r2SCAN gives ZrSnGe [P-1] an E_form of -0.49 eV/atom.

r2SCAN predicts that Cr3Ni3Pd [P4/mmm] has an E_form of 0.00 eV/atom.